Computed values

crystal, case, theory, remark, result
"bare, unpassivated (001) surface of the C54 polymorph of TiSi₂", "surface Ti atom (bonded to H and 8 Si, and to C of the adsorbate; 0.1 Å above the adsorbate-free surface's top heavy atom) beside intact adsorbed InMe3, surface concentration Γ = 0.64 nm⁻²", r2SCAN on r2SCAN+rVV10 geometries, "the thin slab distorts; the surface is metastable, as it has a lower form; at best metastable, as a reacted form is lower", "Bader atomic charge q(Ti) in the electronic ground state 1.36 e; final-state Bader charge of Ti, including the core-hole charge 0.95 e"
gas-phase EI fragmentation pathway CF₂BrCF₂Br + e⁻ → CF₂BrCFBr + F⁺ + 2e⁻, "parent molecule: 1,2-dibromotetrafluoroethane", CCSD(T)//ωB97X-D3(BJ), -, thermochemical threshold Eth(0 K) 22.21 eV
gas-phase reaction Cu(dmap)2 → Cu(CH3N(CH2)CH2CH(CH3)O) + Hdmap, "Hdmap: 1-dimethylamino-2-propanol, dmap: 1-dimethylamino-2-propoxide", PBE0-D3(BJ), the same calculation in ωB97M-V missed its lab check on main-group barriers; the saddle lies below the separated products, activation enthalpy at 298 K (one step) 187.5 kJ/mol; activation entropy of an individual reaction step at 298 K and 1 bar -2 J/(mol K)
thermal ALD of Mo on Mo(110) using MoF₅ and NH₃, "doses: 10 Pa for 2 s then 100 Pa for 10 s, with 5 s purges", a mean-field microkinetic model on RPBE//rev-vdW-DF2 (worse than guessing on published processes), "this model missed its lab check; etching; that may be false, as this functional puts deposition too far uphill; etching may be this functional's error", net Mo growth per cycle at 300 °C -0.57 atoms/nm²; net Mo growth per cycle at 400 °C -0.51 atoms/nm²